Within binary-encounter-Bethe (BEB) theory on Hartree-Fock orbitals with an ωB97M-V threshold, gaseous NbF2Cl3 (name: trichlorodifluoroniobium) (remark: not checked against measurements; Hartree-Fock's electronic state may differ from DFT's) is found to have a rate coefficient for ionization by electron impact (Maxwell–Boltzmann distribution, k_BT_e = 2 eV) of 9.2e-17 m³/s, a rate coefficient for ionization by electron impact (Maxwell–Boltzmann distribution, k_BT_e = 3 eV) of 1.2e-15 m³/s, a rate coefficient for ionization by electron impact (Maxwell–Boltzmann distribution, k_BT_e = 5 eV) of 1.1e-14 m³/s and a rate coefficient for ionization by electron impact (Maxwell–Boltzmann distribution, k_BT_e = 10 eV) of 7.4e-14 m³/s.
Within binary-encounter-Bethe (BEB) theory on Hartree-Fock orbitals with an ωB97M-V threshold, gaseous Mo(iPrCp)H (name: hydrido(isopropylcyclopentadienyl)molybdenum) (remark: not checked against measurements; Hartree-Fock's electronic state may differ from DFT's; a ground state's spin is unsure) is found to have a rate coefficient for ionization by electron impact (Maxwell–Boltzmann distribution, k_BT_e = 2 eV) of 1.3e-15 m³/s, a rate coefficient for ionization by electron impact (Maxwell–Boltzmann distribution, k_BT_e = 3 eV) of 7.7e-15 m³/s, a rate coefficient for ionization by electron impact (Maxwell–Boltzmann distribution, k_BT_e = 5 eV) of 4e-14 m³/s and a rate coefficient for ionization by electron impact (Maxwell–Boltzmann distribution, k_BT_e = 10 eV) of 1.8e-13 m³/s.
gaseous Mg(SiH3)2 (name: bis(silyl)magnesium) was studied in binary-encounter-Bethe (BEB) theory on Hartree-Fock orbitals with an ωB97M-V threshold (remark: not checked against measurements), where its rate coefficient for ionization by electron impact (Maxwell–Boltzmann distribution, k_BT_e = 2 eV) equals 7.9e-16 m³/s, its rate coefficient for ionization by electron impact (Maxwell–Boltzmann distribution, k_BT_e = 3 eV) equals 5.2e-15 m³/s, its rate coefficient for ionization by electron impact (Maxwell–Boltzmann distribution, k_BT_e = 5 eV) equals 2.8e-14 m³/s and its rate coefficient for ionization by electron impact (Maxwell–Boltzmann distribution, k_BT_e = 10 eV) equals 1.2e-13 m³/s.
Within binary-encounter-Bethe (BEB) theory on Hartree-Fock orbitals with an ωB97M-V threshold, gaseous IrOCl4 (name: tetrachlorooxoiridium) (remark: not checked against measurements; its ionization threshold is unsure; Hartree-Fock's electronic state may differ from DFT's) is found to have a rate coefficient for ionization by electron impact (Maxwell–Boltzmann distribution, k_BT_e = 2 eV) of 2.8e-16 m³/s, a rate coefficient for ionization by electron impact (Maxwell–Boltzmann distribution, k_BT_e = 3 eV) of 2.7e-15 m³/s, a rate coefficient for ionization by electron impact (Maxwell–Boltzmann distribution, k_BT_e = 5 eV) of 2e-14 m³/s and a rate coefficient for ionization by electron impact (Maxwell–Boltzmann distribution, k_BT_e = 10 eV) of 1.1e-13 m³/s.
Within binary-encounter-Bethe (BEB) theory on Hartree-Fock orbitals with an ωB97M-V threshold, gaseous ReOCl (name: chlorooxorhenium) (remark: not checked against measurements; Hartree-Fock's electronic state may differ from DFT's) is found to have a rate coefficient for ionization by electron impact (Maxwell–Boltzmann distribution, k_BT_e = 2 eV) of 2.1e-16 m³/s, a rate coefficient for ionization by electron impact (Maxwell–Boltzmann distribution, k_BT_e = 3 eV) of 1.7e-15 m³/s, a rate coefficient for ionization by electron impact (Maxwell–Boltzmann distribution, k_BT_e = 5 eV) of 1.2e-14 m³/s and a rate coefficient for ionization by electron impact (Maxwell–Boltzmann distribution, k_BT_e = 10 eV) of 6.1e-14 m³/s.
Within binary-encounter-Bethe (BEB) theory on Hartree-Fock orbitals with an ωB97M-V threshold, gaseous In(iPr)2 (name: diisopropylindium) (remark: not checked against measurements) is found to have a rate coefficient for ionization by electron impact (Maxwell–Boltzmann distribution, k_BT_e = 2 eV) of 1.3e-15 m³/s, a rate coefficient for ionization by electron impact (Maxwell–Boltzmann distribution, k_BT_e = 3 eV) of 6.9e-15 m³/s, a rate coefficient for ionization by electron impact (Maxwell–Boltzmann distribution, k_BT_e = 5 eV) of 3.4e-14 m³/s and a rate coefficient for ionization by electron impact (Maxwell–Boltzmann distribution, k_BT_e = 10 eV) of 1.6e-13 m³/s.
gaseous SnH2(OH2) (name: aquadihydridotin) was studied in binary-encounter-Bethe (BEB) theory on Hartree-Fock orbitals with an ωB97M-V threshold (remark: not checked against measurements), where its rate coefficient for ionization by electron impact (Maxwell–Boltzmann distribution, k_BT_e = 2 eV) equals 7.6e-16 m³/s, its rate coefficient for ionization by electron impact (Maxwell–Boltzmann distribution, k_BT_e = 3 eV) equals 4.2e-15 m³/s, its rate coefficient for ionization by electron impact (Maxwell–Boltzmann distribution, k_BT_e = 5 eV) equals 1.9e-14 m³/s and its rate coefficient for ionization by electron impact (Maxwell–Boltzmann distribution, k_BT_e = 10 eV) equals 7.5e-14 m³/s.
Within binary-encounter-Bethe (BEB) theory on Hartree-Fock orbitals with an ωB97M-V threshold, gaseous Os(OH) (name: hydroxoosmium) (remark: not checked against measurements; its ionization threshold is unsure; Hartree-Fock's electronic state may differ from DFT's) is found to have a rate coefficient for ionization by electron impact (Maxwell–Boltzmann distribution, k_BT_e = 2 eV) of 4.1e-16 m³/s, a rate coefficient for ionization by electron impact (Maxwell–Boltzmann distribution, k_BT_e = 3 eV) of 2.6e-15 m³/s, a rate coefficient for ionization by electron impact (Maxwell–Boltzmann distribution, k_BT_e = 5 eV) of 1.4e-14 m³/s and a rate coefficient for ionization by electron impact (Maxwell–Boltzmann distribution, k_BT_e = 10 eV) of 6e-14 m³/s.
Within binary-encounter-Bethe (BEB) theory on Hartree-Fock orbitals with an ωB97M-V threshold, gaseous RuO2Br2 (name: dibromodioxoruthenium) (remark: not checked against measurements; its ionization threshold is unsure; Hartree-Fock's electronic state may differ from DFT's) is found to have a rate coefficient for ionization by electron impact (Maxwell–Boltzmann distribution, k_BT_e = 2 eV) of 2.5e-16 m³/s, a rate coefficient for ionization by electron impact (Maxwell–Boltzmann distribution, k_BT_e = 3 eV) of 2.3e-15 m³/s, a rate coefficient for ionization by electron impact (Maxwell–Boltzmann distribution, k_BT_e = 5 eV) of 1.6e-14 m³/s and a rate coefficient for ionization by electron impact (Maxwell–Boltzmann distribution, k_BT_e = 10 eV) of 8.8e-14 m³/s.
Within binary-encounter-Bethe (BEB) theory on Hartree-Fock orbitals with an ωB97M-V threshold, gaseous RhS2 (name: rhodium disulfide) (remark: not checked against measurements; its ionization threshold is unsure; Hartree-Fock's electronic state may differ from DFT's; a ground state's spin is unsure; a species has a lower, rearranged form) is found to have a rate coefficient for ionization by electron impact (Maxwell–Boltzmann distribution, k_BT_e = 2 eV) of 4.8e-16 m³/s, a rate coefficient for ionization by electron impact (Maxwell–Boltzmann distribution, k_BT_e = 3 eV) of 3.5e-15 m³/s, a rate coefficient for ionization by electron impact (Maxwell–Boltzmann distribution, k_BT_e = 5 eV) of 2e-14 m³/s and a rate coefficient for ionization by electron impact (Maxwell–Boltzmann distribution, k_BT_e = 10 eV) of 9.2e-14 m³/s.
gaseous BMe2Et (name: ethyldimethylborane) was studied in binary-encounter-Bethe (BEB) theory on Hartree-Fock orbitals with an ωB97M-V threshold (remark: not checked against measurements), where its rate coefficient for ionization by electron impact (Maxwell–Boltzmann distribution, k_BT_e = 2 eV) equals 1.9e-16 m³/s, its rate coefficient for ionization by electron impact (Maxwell–Boltzmann distribution, k_BT_e = 3 eV) equals 1.9e-15 m³/s, its rate coefficient for ionization by electron impact (Maxwell–Boltzmann distribution, k_BT_e = 5 eV) equals 1.5e-14 m³/s and its rate coefficient for ionization by electron impact (Maxwell–Boltzmann distribution, k_BT_e = 10 eV) equals 8.6e-14 m³/s.
Within binary-encounter-Bethe (BEB) theory on Hartree-Fock orbitals with an ωB97M-V threshold, gaseous CuCl (name: copper monochloride) (remark: not checked against measurements; Hartree-Fock's electronic state may differ from DFT's) is found to have a rate coefficient for ionization by electron impact (Maxwell–Boltzmann distribution, k_BT_e = 2 eV) of 2.5e-16 m³/s, a rate coefficient for ionization by electron impact (Maxwell–Boltzmann distribution, k_BT_e = 3 eV) of 1.8e-15 m³/s, a rate coefficient for ionization by electron impact (Maxwell–Boltzmann distribution, k_BT_e = 5 eV) of 1.1e-14 m³/s and a rate coefficient for ionization by electron impact (Maxwell–Boltzmann distribution, k_BT_e = 10 eV) of 5e-14 m³/s.
Within binary-encounter-Bethe (BEB) theory on Hartree-Fock orbitals with an ωB97M-V threshold, gaseous GeBr4 (name: germanium tetrabromide) (remark: not checked against measurements) is found to have a rate coefficient for ionization by electron impact (Maxwell–Boltzmann distribution, k_BT_e = 2 eV) of 4.4e-16 m³/s, a rate coefficient for ionization by electron impact (Maxwell–Boltzmann distribution, k_BT_e = 3 eV) of 4e-15 m³/s, a rate coefficient for ionization by electron impact (Maxwell–Boltzmann distribution, k_BT_e = 5 eV) of 2.8e-14 m³/s and a rate coefficient for ionization by electron impact (Maxwell–Boltzmann distribution, k_BT_e = 10 eV) of 1.4e-13 m³/s.
gaseous InHMe (name: hydrido(methyl)indium) was studied in binary-encounter-Bethe (BEB) theory on Hartree-Fock orbitals with an ωB97M-V threshold (remark: not checked against measurements), where its rate coefficient for ionization by electron impact (Maxwell–Boltzmann distribution, k_BT_e = 2 eV) equals 6.9e-16 m³/s, its rate coefficient for ionization by electron impact (Maxwell–Boltzmann distribution, k_BT_e = 3 eV) equals 3.6e-15 m³/s, its rate coefficient for ionization by electron impact (Maxwell–Boltzmann distribution, k_BT_e = 5 eV) equals 1.6e-14 m³/s and its rate coefficient for ionization by electron impact (Maxwell–Boltzmann distribution, k_BT_e = 10 eV) equals 6.7e-14 m³/s.
gaseous IrH(CO)4 (name: tetracarbonylhydridoiridium) was studied in binary-encounter-Bethe (BEB) theory on Hartree-Fock orbitals with an ωB97M-V threshold (remark: not checked against measurements; Hartree-Fock's electronic state may differ from DFT's), where its rate coefficient for ionization by electron impact (Maxwell–Boltzmann distribution, k_BT_e = 2 eV) equals 4e-16 m³/s, its rate coefficient for ionization by electron impact (Maxwell–Boltzmann distribution, k_BT_e = 3 eV) equals 2.8e-15 m³/s, its rate coefficient for ionization by electron impact (Maxwell–Boltzmann distribution, k_BT_e = 5 eV) equals 1.7e-14 m³/s and its rate coefficient for ionization by electron impact (Maxwell–Boltzmann distribution, k_BT_e = 10 eV) equals 9.1e-14 m³/s.
Within binary-encounter-Bethe (BEB) theory on Hartree-Fock orbitals with an ωB97M-V threshold, gaseous TaI2 (name: tantalum diiodide) (remark: not checked against measurements; Hartree-Fock's electronic state may differ from DFT's; a ground state's spin is unsure) is found to have a rate coefficient for ionization by electron impact (Maxwell–Boltzmann distribution, k_BT_e = 2 eV) of 1.4e-15 m³/s, a rate coefficient for ionization by electron impact (Maxwell–Boltzmann distribution, k_BT_e = 3 eV) of 8.3e-15 m³/s, a rate coefficient for ionization by electron impact (Maxwell–Boltzmann distribution, k_BT_e = 5 eV) of 4.1e-14 m³/s and a rate coefficient for ionization by electron impact (Maxwell–Boltzmann distribution, k_BT_e = 10 eV) of 1.6e-13 m³/s.
gaseous GeCl3(OSiMe3) (name: trichloro(trimethylsiloxy)germane) was studied in binary-encounter-Bethe (BEB) theory on Hartree-Fock orbitals with an ωB97M-V threshold (remark: not checked against measurements), where its rate coefficient for ionization by electron impact (Maxwell–Boltzmann distribution, k_BT_e = 2 eV) equals 3.2e-16 m³/s, its rate coefficient for ionization by electron impact (Maxwell–Boltzmann distribution, k_BT_e = 3 eV) equals 3.3e-15 m³/s, its rate coefficient for ionization by electron impact (Maxwell–Boltzmann distribution, k_BT_e = 5 eV) equals 2.6e-14 m³/s and its rate coefficient for ionization by electron impact (Maxwell–Boltzmann distribution, k_BT_e = 10 eV) equals 1.5e-13 m³/s.
gaseous InF3(thf) (name: trifluoro(tetrahydrofuran)indium) was studied in binary-encounter-Bethe (BEB) theory on Hartree-Fock orbitals with an ωB97M-V threshold (remark: not checked against measurements), where its rate coefficient for ionization by electron impact (Maxwell–Boltzmann distribution, k_BT_e = 2 eV) equals 7.8e-17 m³/s, its rate coefficient for ionization by electron impact (Maxwell–Boltzmann distribution, k_BT_e = 3 eV) equals 1e-15 m³/s, its rate coefficient for ionization by electron impact (Maxwell–Boltzmann distribution, k_BT_e = 5 eV) equals 1e-14 m³/s and its rate coefficient for ionization by electron impact (Maxwell–Boltzmann distribution, k_BT_e = 10 eV) equals 7.6e-14 m³/s.
Within binary-encounter-Bethe (BEB) theory on Hartree-Fock orbitals with an ωB97M-V threshold, gaseous Ga(NHMe) (name: (methylamido)gallium) (remark: not checked against measurements) is found to have a rate coefficient for ionization by electron impact (Maxwell–Boltzmann distribution, k_BT_e = 2 eV) of 5.2e-16 m³/s, a rate coefficient for ionization by electron impact (Maxwell–Boltzmann distribution, k_BT_e = 3 eV) of 3.1e-15 m³/s, a rate coefficient for ionization by electron impact (Maxwell–Boltzmann distribution, k_BT_e = 5 eV) of 1.6e-14 m³/s and a rate coefficient for ionization by electron impact (Maxwell–Boltzmann distribution, k_BT_e = 10 eV) of 6.9e-14 m³/s.
gaseous BH(AsH3) (name: (arsine)hydridoboron) was studied in binary-encounter-Bethe (BEB) theory on Hartree-Fock orbitals with an ωB97M-V threshold (remark: not checked against measurements; a ground state's spin is unsure; a species has a lower, rearranged form), where its rate coefficient for ionization by electron impact (Maxwell–Boltzmann distribution, k_BT_e = 2 eV) equals 8.7e-16 m³/s, its rate coefficient for ionization by electron impact (Maxwell–Boltzmann distribution, k_BT_e = 3 eV) equals 4.2e-15 m³/s, its rate coefficient for ionization by electron impact (Maxwell–Boltzmann distribution, k_BT_e = 5 eV) equals 1.8e-14 m³/s and its rate coefficient for ionization by electron impact (Maxwell–Boltzmann distribution, k_BT_e = 10 eV) equals 7.2e-14 m³/s.
Within binary-encounter-Bethe (BEB) theory on Hartree-Fock orbitals with an ωB97M-V threshold, gaseous NbOF2 (name: difluorooxoniobium) (remark: not checked against measurements; Hartree-Fock's electronic state may differ from DFT's) is found to have a rate coefficient for ionization by electron impact (Maxwell–Boltzmann distribution, k_BT_e = 2 eV) of 1e-16 m³/s, a rate coefficient for ionization by electron impact (Maxwell–Boltzmann distribution, k_BT_e = 3 eV) of 8e-16 m³/s, a rate coefficient for ionization by electron impact (Maxwell–Boltzmann distribution, k_BT_e = 5 eV) of 5.7e-15 m³/s and a rate coefficient for ionization by electron impact (Maxwell–Boltzmann distribution, k_BT_e = 10 eV) of 3.5e-14 m³/s.
gaseous HfF2(NMe2) (name: (dimethylamido)difluorohafnium) was studied in binary-encounter-Bethe (BEB) theory on Hartree-Fock orbitals with an ωB97M-V threshold (remark: not checked against measurements; Hartree-Fock's electronic state may differ from DFT's), where its rate coefficient for ionization by electron impact (Maxwell–Boltzmann distribution, k_BT_e = 2 eV) equals 6.8e-16 m³/s, its rate coefficient for ionization by electron impact (Maxwell–Boltzmann distribution, k_BT_e = 3 eV) equals 3.6e-15 m³/s, its rate coefficient for ionization by electron impact (Maxwell–Boltzmann distribution, k_BT_e = 5 eV) equals 1.8e-14 m³/s and its rate coefficient for ionization by electron impact (Maxwell–Boltzmann distribution, k_BT_e = 10 eV) equals 8.5e-14 m³/s.
gaseous TaO(OMe)2 (name: dimethoxooxotantalum) was studied in binary-encounter-Bethe (BEB) theory on Hartree-Fock orbitals with an ωB97M-V threshold (remark: not checked against measurements; Hartree-Fock's electronic state may differ from DFT's), where its rate coefficient for ionization by electron impact (Maxwell–Boltzmann distribution, k_BT_e = 2 eV) equals 3.8e-16 m³/s, its rate coefficient for ionization by electron impact (Maxwell–Boltzmann distribution, k_BT_e = 3 eV) equals 2.6e-15 m³/s, its rate coefficient for ionization by electron impact (Maxwell–Boltzmann distribution, k_BT_e = 5 eV) equals 1.6e-14 m³/s and its rate coefficient for ionization by electron impact (Maxwell–Boltzmann distribution, k_BT_e = 10 eV) equals 8.6e-14 m³/s.
gaseous W(OMe)3 (name: trimethoxotungsten) was studied in binary-encounter-Bethe (BEB) theory on Hartree-Fock orbitals with an ωB97M-V threshold (remark: not checked against measurements; Hartree-Fock's electronic state may differ from DFT's), where its rate coefficient for ionization by electron impact (Maxwell–Boltzmann distribution, k_BT_e = 2 eV) equals 1.2e-15 m³/s, its rate coefficient for ionization by electron impact (Maxwell–Boltzmann distribution, k_BT_e = 3 eV) equals 6.1e-15 m³/s, its rate coefficient for ionization by electron impact (Maxwell–Boltzmann distribution, k_BT_e = 5 eV) equals 2.9e-14 m³/s and its rate coefficient for ionization by electron impact (Maxwell–Boltzmann distribution, k_BT_e = 10 eV) equals 1.3e-13 m³/s.